Calculated properties

At the r2SCAN level, an O atom (bonded to 3 In; 3.71 Å from the defect) at an O vacancy holding one H (charge -1; as H on metal; the missing O was bonded to 1 In, 1 Ga and 2 Zn; nearest metals Ga at 1.8 Å, Zn at 1.8 Å, In at 2.4 Å, Zn at 2.4 Å and Ga at 2.6 Å) in amorphous In-Ga-Zn-O (In:Ga:Zn = 3:2:1) (remark: not checked against measurements; a learned potential made the glass; it may ionize in a larger cell; metals trap two of the electrons, and in HSE06 such forms are almost never as stable as charge +1; without the cell's charged background, about 0.2 eV higher per unit of positive charge; with the core hole its sign may differ) shows an initial-state O 1s binding energy relative to the average for oxygen in the defect-free film of -0.04 eV and an O 1s binding energy shift in the initial-state approximation, relative to the same atom without the defect of 0.02 eV.

At the RPBE//r2SCAN+rVV10 level, the removal of one surface atom as SiF4(g) on F/Si(111), coverage 11.7 F nm⁻², adsorbed on the clean 2×2 adatom/rest-atom reconstruction (lateral cell area of 1.53 nm²) (remark: not checked against measurements; a rebuilt layer, which a real surface needn't reach; an upper bound) shows a lowest-energy removal cost among the sites examined, any ligands taken off the surface of 1.34 eV.

At the r2SCAN+rVV10 level, the clean TiN(100) surface after uptake of 1.4 S atoms/nm² (lateral cell area of 0.71 nm²) (remark: a rebuilt layer, which a real surface needn't reach; from a provisional projection) shows a mean S-Ti ICOHP for added sulfur bonded to 1 Ti of -6.80 eV and a ⟨ICOBI⟩(S–Ti), added S, CN_Ti = 1 of 1.88.

According to harmonic transition-state theory on r2SCAN+rVV10//rev-vdW-DF2, the reaction SiCl2OCH3* → SiClOCH3* + Cl* on Si-terminated HfSi(210) (axes b < c < a) (remark: the same calculation in rev-vdW-DF2 missed its lab check on barriers) has a log10 of the forward rate constant in s⁻¹ at 200 °C of 12.0, a log10 of the forward rate constant in s⁻¹ at 300 °C of 12.1, a log10 of the forward rate constant in s⁻¹ at 400 °C of 12.2 and a log10 of the reverse reaction rate per site in s⁻¹ at unit coverages and 300 °C of 10.6.

According to G0W0@ωB97X-D3(BJ)//ωB97X-D3(BJ), gaseous Hhfac (name: hexafluoroacetylacetone (enol)) (remark: not checked against measurements) has an ionization energy of occupied level 15, counted from the highest, degenerate levels grouped of 20.9 eV, an ionization energy of occupied level 16, counted from the highest, degenerate levels grouped of 22.0 eV, an ionization energy of occupied level 17, counted from the highest, degenerate levels grouped of 22.7 eV, an ionization energy of occupied level 18, counted from the highest, degenerate levels grouped of 24.4 eV, an ionization energy of occupied level 19, counted from the highest, degenerate levels grouped of 25.3 eV and an ionization energy of occupied level 20, counted from the highest, degenerate levels grouped of 26.6 eV.

According to HSE06, an Al$_{\mathrm{Zn}}$ center in sphalerite ZnSe (charge-state-specific ground-state geometry) (remark: not checked against measurements) has a principal value of the isotropic elastic dipole tensor, P, for q = +1 and E$_{F}$ = E$_{VBM}$ (positive = expansive) of 1.2 eV.

At the transition-state theory on RPBE with PBEsol's prefactor level, a single W adatom at a close-packed step on the Nb(110) surface (remark: the same calculation in r2SCAN+rVV10 missed its lab check on barriers; the adatom is metastable, as it's lower once it enters or rearranges the surface; the slab's magnetism may be an artefact) shows a downhill hop rate across the step edge, per path, 25 °C of 8.5e-20 s⁻¹, a downhill hop rate across the step edge, per path, 100 °C of 1.7e-13 s⁻¹, a downhill hop rate across the step edge, per path, 250 °C of 2.4e-06 s⁻¹ and a downhill hop rate across the step edge, per path, 400 °C of 0.023 s⁻¹.

At the harmonic transition-state theory on optB88-vdW//rev-vdW-DF2 level, the surface dissociation step AlH$_{3}$Cl* + * → AlH$_{3}$* + Cl* on Al/Ru-terminated RuAl(110) (remark: the same calculation in rev-vdW-DF2 missed its lab check on barriers; the saddle is mainly another motion than the bond's breaking) shows a log10 of the forward rate constant in s⁻¹ at 200 °C of 11.9, a log10 of the forward rate constant in s⁻¹ at 300 °C of 12.0, a log10 of the forward rate constant in s⁻¹ at 400 °C of 12.1 and a log10 of the reverse reaction rate per site in s⁻¹ at unit coverages and 300 °C of 8.9.

At the r2SCAN level, an O vacancy with 2 N in place of 2 O beside it near the interface of orthorhombic Hf0.5Zr0.5O2(100) on amorphous SiO2 (in o-Hf$_{0.5}$Zr$_{0.5}$O$_{2}$, 0.7 Å away from interface 1) (remark: one site in one model; a lower state of another sort isn't counted; involves a charge at which two N have bonded as N2 or its anion; the defect moves or rebonds away from this site; includes a wider rearrangement of the stack; not checked against measurements) shows a passivation reaction energy (negative if exothermic) exchanging atoms with N2 molecules and O2 molecules (Fermi level at mid-gap of orthorhombic Hf0.5Zr0.5O2) of 6.68 eV.

At the r2SCAN+rVV10 level, (0001)-oriented GaN with OH (θ = 0.75) and H$_{2}$O (θ = 0.25) preadsorbed on separate top Ga atoms, plus HCl adsorbed at an areal density of 7.6 × 10¹⁴ cm⁻² (lateral cell area of 1.05 nm²) (remark: a rebuilt layer, which a real surface needn't reach; the polar slab has an unscreened field; the starting surface has a lower form) shows a final-state mean Bader charge of surface nitrogen bonded to 1 added H of -1.50 e, a mean interatomic distance, prior to modification, along the N–Ga back bonds that stay intact, for surface N binding 1 added H of 1.937 angstrom and a mean interatomic distance along intact N–Ga back bonds in the modified surface, for surface N binding 1 added H of 1.940 angstrom.

According to HSE06, C on Al's site next to La on Al's site in α-Al2O3 (space group R-3c) (charge -2, spin 1/2, about C1 symmetry, nucleus: O with 3 Al at 1.77 to 1.83 Å, 2.43 Å from the atom with the most spin) has a p-orbital spin population in the atom's PAW sphere of 0.043 electrons.

At the ωB97M-V/SMD//B3LYP-D4 level, the fourth intermediate in the aqueous cleavage of the Si-N bond of Si(NH2)2(OH)-NH2 (a cluster model of silicon nitride) by H3PO4 with H3O⁺ (3 further explicit waters, etchant at 1 mol/L, its parts already together, associative path; at this point: adduct) shows a Wiberg bond index of the Si–N bond to the leaving group of 0.46, a q$_{IAO}$(central Si) of 1.78 e and a net atomic charge of the leaving N from IAO population analysis of -0.75 e.

According to r2SCAN on r2SCAN+rVV10 geometries, a C atom (in a molecule with no bond to the surface; bonded to 2 H and 2 C; one of 4 alike) of intact adsorbed HexSH on (0001) surface of ruthenium with every fcc hollow occupied by one hydrogen atom (surface concentration Γ = 0.99 nm⁻²) has a net Bader charge of the carbon atom in the ground state of 0.07 e and a full span of initial-state C 1s XPS shifts within the set of like atoms (highest − lowest) of 0.32 eV.

At the HSE06-D3(BJ) on r2SCAN+rVV10 geometries level, a bilayer of WSiGeN4 (N-Ge-N-W-N-Si-N from the bottom) on WSi2N4 in AbBcBbA BaAcAaB stacking (sites labeled bottom to top, uppercase for anions and lowercase for cations, strained to the same lattice parameter) (remark: not checked against measurements) shows a change in electrostatic potential from the bottom vacuum to the top vacuum of 630.5 mV.

According to r2SCAN, substitutional N on an O site with added F near the amorphous SiO$_{2}$/amorphous InGaZnO$_{4}$ interface (z = 1.3 Å into amorphous InGaZnO$_{4}$, with z = 0 at interface 1) (remark: one site in one model; includes a wider rearrangement of the stack; its depth differs with its charge; not checked against measurements) has a fluorine binding energy (positive when bound, relative to the free atom) for a charge-conserving reaction at q = 0 of 2.74 eV.

At the HSE06 on r2SCAN+rVV10 geometries level, rock salt GaN with Ca on 16.7% of the cation sites and Sn on 16.7% of the cation sites (stress-free, one quasi-random Ga32Ca8Sn8N48 cell) (remark: the same calculation in r2SCAN+rVV10 missed its lab check) shows an energy above the wurtzite phase of 515.1 meV per formula unit.

According to DD-PBE0 on HSE06 geometries, a Ti$_{\mathrm{Hf}}$ center in polar orthorhombic HfO$_{2}$ (space group Pca2$_{1}$, orthorhombic) (charge -2, spin 1, about C1 symmetry, nucleus: Hf with 7 O at 2.06 to 2.23 Å, 3.38 Å from the atom with the most spin) (remark: hardly checked against measurements for such a metal; the electron may be partly the host's own; the isotropic part lacks core polarization) has an isotropic hyperfine coupling constant of ¹⁷⁷Hf of 3.56 MHz and a dipolar ¹⁷⁷Hf hyperfine coupling constant T (A∥ = a$_{iso}$ + 2T) of -0.13 MHz.

At the DD-PBE0 on HSE06 geometries level, Mg$_{\mathrm{Al}}$-Mg$_{\mathrm{Al}}$ in wurtzite AlN (space group P6$_{3}$mc, hexagonal) (charge 0, spin 1, about Cs symmetry, nucleus: N with 2 Al at 1.87 Å and 2 Mg at 2.02 to 2.19 Å, with the most spin) shows a ¹⁴N isotropic hyperfine coupling constant of 7.18 MHz, a ¹⁴N anisotropic hyperfine constant b (A∥ = a + 2b) of 16.4 MHz, an e²Qq/h (¹⁴N) of 5.91 MHz and a N↑ − N↓ in the atom's Voronoi cell of 0.712 electrons.

At the HSE06 on r2SCAN geometries level, an O atom (bonded to 1 In, 1 Ga and 2 Zn; 3.15 Å from the defect) at an O vacancy (charge +2; the missing O was bonded to 3 In and 1 Zn; nearest metals In at 2.2 Å, Zn at 2.4 Å, In at 2.4 Å, In at 2.5 Å and Zn at 2.8 Å) in amorphous In-Ga-Zn oxide (In:Ga:Zn = 2:1:3) (remark: such values missed their lab check; a learned potential made the glass) shows an oxygen-17 quadrupolar coupling C_Q of 3.28 MHz.

At the r2SCAN level, a N3≡Ga• dangling bond near the SiO$_{2}$/Al$_{0.25}$Ga$_{0.75}$N polar-face interfaces (0.6 Å into the Al0.25Ga0.75N from interface 1, the metal face, (0001), of Al0.25Ga0.75N against SiO2, total charge 0, reaction: among the atoms of Ga• + NH3, a step that breaks N-H and forms Ga-H) (remark: one path at one site in one model; a more direct path may be much lower; not checked against measurements) shows an energy barrier from the initial state to the transition state of 1.33 eV and a reverse activation energy of 0.05 eV.

At the r2SCAN level, Cl at an interstitial site in low-density amorphous InGaZnO$_{4}$, ρ = 5.24 g cm⁻³ (remark: a learned potential made the glass; not checked against measurements; a lower hop is often missed; one hop doesn't show how mobile it is) shows a standard deviation over sites of the lowest single-hop barrier for Cl migration, charge -1 of 0.32 eV.

At the HSE06 level, Al on Ti's site in rutile TiO2 (space group P42/mnm) (net spin 1 μB at charge 0 and 0 μB at charge -1) (remark: depends on the cell's size; such values missed their lab check) shows an effective harmonic phonon energy of the q = 0 potential energy curve in the 0/-1 configuration coordinate diagram of 26 meV, an E(q = -1, R$_{eq}$ of q = 0) − E(q = -1, R$_{eq}$ of q = -1) of 1.47 eV, a mean number of phonons emitted (Huang–Rhys factor) on relaxing in charge state -1 from the charge 0 geometry of 45, an effective harmonic phonon energy of the q = -1 potential energy curve in the 0/-1 configuration coordinate diagram of 29 meV and an emission FWHM at 0 K for electron capture in charge state 0 of 0.53 eV.

According to r2SCAN on HSE06 geometries, a Nb$_{\mathrm{C}}$ center in diamond (C) (charge 0, spin 1/2, about D2d symmetry, nucleus: C with 4 C at 1.53 to 1.55 Å, 4.39 Å from the atom with the most spin, mean of 8 alike) has a N↑ − N↓ in the atom's Voronoi cell of 0.001 electrons.

At the DD-PBE0 on HSE06 geometries level, S$_{\mathrm{O}}$-Vac$_{\mathrm{Zn}}$ in wurtzite ZnO (charge +1, spin 1/2, about C1 symmetry, nucleus: Zn with 4 O at 1.94 to 1.98 Å, 3.57 Å from the atom with the most spin) (remark: the isotropic part lacks core polarization) shows an isotropic hyperfine coupling constant of ⁶⁷Zn of -6.32 MHz and a ⁶⁷Zn dipolar hyperfine coupling T (A∥ = a$_{iso}$ + 2T) of 0.93 MHz.

According to RPBE//rev-vdW-DF2, the reaction Si2H6* → SiH3SiH2* + H* on Ni/Si-terminated NiSi(111) precovered with 8.6 CO per nm² (1.16 nm² cell) (remark: not checked against measurements; the surface itself rearranges; the layer rearranges into a higher form than its reference, and a lower one may exist) has a Δ$_{r}$E for separately adsorbed species of 0.28 eV.

At the optB88-vdW//rev-vdW-DF2 level, SiH$_{3}$SiHSiH$_{3}$ on Si-terminated C54 TiSi$_{2}$(111) with preadsorbed N(CH$_{3}$)$_{2}$ (3.7 nm⁻²) (simulation cell of 1.36 nm² in the surface plane) (remark: the same calculation in rev-vdW-DF2 missed its lab check on clean surfaces; the surface itself rearranges; the layer rearranges into a higher form than its reference, and a lower one may exist) shows a formation energy (reference species: SiH$_{4}$(g), H$_{2}$(g)) of 0.07 eV and an adsorption energy difference from the bare surface (positive if weaker) of 0.77 eV.

At the r2SCAN+rVV10 level, the clean ZrN(100) surface after uptake of 14.3 O atoms/nm² (lateral cell area of 0.84 nm²) (remark: a rebuilt layer, which a real surface needn't reach; from a provisional projection; the slab may be too thin) shows a baseline mean ICOHP per surviving Zr–N back bond, prior to modification, surface Zr that goes on to bond 1 added O of -3.13 eV and a ⟨ICOHP⟩ of intact Zr–N backbonds, after modification, surface Zr with 1 added O of -5.08 eV.

At the HSE06 ΔSCF on r2SCAN+rVV10 geometries level, a surface O atom (bonded to H and Ga, and to Zn of the adsorbate; level with the adsorbate-free surface's top heavy atom; one of 2 alike) beside the adsorbed product of the step O-ZnEt* + H2O → O-Zn(OH)* + C2H6 (earlier: ZnEt2 binds at O-H and loses Et as C2H6) on hydroxyl-terminated beta-Ga$_{2}$O$_{3}$ (010) surface carrying 5.8 OH/nm² at terminal sites and 5.8 OH/nm² at bridging sites (surface concentration Γ = 0.73 nm⁻²) (remark: its lab check passed, but had no case like this; the product may have lower forms) shows an O 1s core-level binding energy (CLBE, from the surface's pre-adsorption vacuum level, aligned to one measured peak) of 537.28 eV and a ΔBE(O 1s) vs. the substrate peak of 1.53 eV.

At the HSE06 level, a Ga$_{\mathrm{Si}}$ center in 4H-SiC (space group P6$_{3}$mc, hexagonal) (4H polytype, charge 0, spin 1/2, on the hexagonal site of Si, about C1 symmetry, nucleus: C with 4 Si at 1.89 to 1.90 Å, 6.27 Å from the atom with the most spin) shows an A$_{iso}$(¹³C) of 5.92 MHz, a dipolar ¹³C hyperfine coupling constant T (A∥ = a$_{iso}$ + 2T) of 7.53 MHz, a N↑ − N↓ in the atom's Voronoi cell of 0.066 electrons, a net s-electron spin within the atom's projector augmented-wave sphere of 0.002 electrons and a p-orbital spin population in the atom's PAW sphere of 0.042 electrons.

At the harmonic transition-state theory on r2SCAN+rVV10//rev-vdW-DF2 level, N$_{2}$H$_{4}$* → 2 NH$_{2}$* on Cl-precovered Ir(111) (7.8 Cl/nm²) (simulation cell of 1.03 nm² in the surface plane) (remark: the same calculation in rev-vdW-DF2 missed its lab check on clean surfaces' barriers; the search may have missed a lower arrangement of the layer; any barrier to entering the layer is left out; the saddle is mainly another motion than the bond's breaking) shows a log10 of the reactive sticking coefficient at 300 °C, neglecting site blocking by the layer of 0.0.

According to r2SCAN, N$_{\mathrm{O}}$-Vac$_{\mathrm{Al}}$ in rhombohedral perovskite LaAlO$_{3}$ (charge +2, atom: O with 1 N at 1.28 Å and 4 La at 2.67 to 3.00 Å, 1.3 Å from the defect) has a net Bader charge on O in the ground state of -0.74 e and a change in O Bader charge relative to the perfect crystal of 0.81 e.

According to r2SCAN+rVV10, the removal of one surface atom as Au(g) on initially bare Au(111), after adsorbing 27.5 O per nm² (0.87 nm² cell) (remark: not checked against measurements; a rebuilt layer, which a real surface needn't reach; an upper bound) has a lowest-energy removal cost among the sites examined, any ligands taken off the surface of 4.42 eV.